First-principles data

PBEsol predicts that Li3PdGa3Sn2 [P-62m] has a formation energy from the elements of -0.41 eV per atom.